First-principles data

At the DFT (r2SCAN) level, trigonal VTiGeC (#164) shows a bulk modulus of 183 GPa. At the hybrid DFT (HSE06) level, Mg2CdZnS4 (I-42m) shows a calculated least direct gap of 3.50 eV and a calculated band gap with spin-orbit coupling of 3.48 eV. At the DFT (PBEsol) level, cubic In2Co (#225) shows a density of 8.41 g/cm³, an energy above competing phases of 136 meV/atom and a states at Fermi level of 0.82 per eV per atom. When In2Co (CuMg2 type, Fddd) is measured, the density is 8.68 g/cm³. At the r2SCAN+rVV10 level, rhombohedral MgSb2Te4 (#166) shows a density of 5.92 g/cm³, an energy above competing phases of 14 meV/atom and a cohesive energy of 2.86 eV/atom. At the hybrid DFT (HSE06) level, CuMnO2 (C2/m) shows a calculated least direct gap of 2.50 eV. According to hybrid DFT (HSE06), LaBi2O4Br (P21/c) has a calculated least direct gap of 3.40 eV and a calculated band gap with spin-orbit coupling of 2.91 eV. At the ab initio molecular dynamics (r2SCAN, at a learned potential's melting point) level, tetragonal Sn2ScLi (#123) shows a volume of the crystal at the calculated melting point, by ab initio dynamics of 22.90 Å³ per atom. At the r2SCAN+rVV10 level, triclinic CoC4H2O4·3H2O (#2) (remark: the magnetic order is undecided) shows a net moment of 0.15 μB per atom.